RPBE//r2SCAN+rVV10 run on Si(110) surface covered with adsorbed hydrogen, reaction SiH4(g) + H* → SiH3* + H2(g) (exchange with a surface group; the molecule's Si atom gives one of its own H atoms to the leaving group, and takes the surface's) at a surface Si atom, surface cell area 1.25 nm² (remark: not checked against measurements) finished: adsorption energy before reaction (negative if bound) = 0.08 eV, overall reaction energy, from separated reactants to separated products = 0.19 eV, E(adsorbed products) − E(separated reactants), before desorption = 0.19 eV, desorption energy of the gas-phase product = 0.00 eV
rev-vdW-DF2//r2SCAN+rVV10 run on alpha-cristobalite SiO₂ (101) surface, single silanol coverage 4.9 /nm², reaction O-MoCl4* + H2O → O-MoCl3(OH)* + HCl (co-reactant's ligand exchange; following O-H* + MoCl5 → O-MoCl4* + HCl; the grafted Mo is bonded to one O of the surface), surface cell area 1.63 nm² (remark: not checked against measurements) finished: adsorption energy before reaction (negative if bound) = -0.98 eV, overall reaction energy, from separated reactants to separated products = 0.20 eV, ΔE_rxn from the separated reactants to the separated products, at the most favourable site found = 0.03 eV, E(adsorbed products) − E(separated reactants), before desorption = -0.26 eV, desorption energy of the gas-phase product = 0.46 eV
r2SCAN+rVV10 run on adsorbate-free Ge-terminated Si(001) surface with 2×1 periodicity, reaction PH3(g) → PH2* + H* (dissociative adsorption) at the two atoms of one dimer (bare Ge and bare Ge), surface cell area 2.36 nm² (remark: not checked against measurements) finished: adsorption energy before reaction (negative if bound) = -1.08 eV, energy of reaction, from isolated reactants to product = -1.60 eV